Simulation summary

Bi<sub>4</sub>Zr<sub>4</sub>ZnMg<sub>3</sub> [I4mm] by PBEsol -> DOS near E<sub>F</sub> (about ±0.4 eV) 0.431 states/eV per atom, VRH shear modulus G 32.18 GPa, Hill Young's modulus E<sub>H</sub> 82.82 GPa, maximum zone-centre phonon frequency ω<sub>max</sub> of the modelled cell 244.8 cm⁻¹, mixing energy relative to MgZrBi and ZnZrBi in the P4/nmm structure 8.513 meV per atom, Poisson's ratio ν<sub>H</sub> in the Hill approximation 0.287
Pt<sub>3</sub>Ir<sub>6</sub>ZrHf<sub>2</sub> [C2/m], under biaxial strain of +0.75% in the (001) plane by HSEsol -> DOS near E<sub>F</sub> (about ±0.4 eV) 0.320 states/eV per atom, E(ε) − E(0) 3.618 meV per atom, average in-plane normal stress (+ tensile, − compressive) 4.964 GPa
AuIn<sub>4</sub>Sb<sub>5</sub> [Imm2] by PBEsol -> DOS near E<sub>F</sub> (about ±0.4 eV) 0.417 states/eV per atom
As [C2/m] by LDA -> DOS near E<sub>F</sub> (about ±0.4 eV) 0.117 states/eV per atom, maximum zone-centre phonon frequency ω<sub>max</sub> of the modelled cell 234.9 cm⁻¹
Zn<sub>2</sub>RuTi<sub>3</sub> [P4/mmm] by r2SCAN-L -> DOS near E<sub>F</sub> (about ±0.4 eV) 0.599 states/eV per atom
Ni<sub>2</sub>CoLu<sub>3</sub> [P4/mmm] by r²SCAN -> DOS near E<sub>F</sub> (about ±0.4 eV) 0.519 states/eV per atom, spin polarization near the Fermi level 10.36 %, maximum zone-centre phonon frequency ω<sub>max</sub> of the modelled cell 171.7 cm⁻¹, maximum spin magnetic moment on a single atom 1.351 μB
Zn<sub>2</sub>Pt<sub>2</sub>AgLa [Cccm] by r²SCAN (remark: doubtful) -> DOS near E<sub>F</sub> (about ±0.4 eV) 0.423 states/eV per atom
Hg<sub>3</sub>AgMg<sub>2</sub> [R-3m] by PBEsol+D3 -> DOS near E<sub>F</sub> (about ±0.4 eV) 0.319 states/eV per atom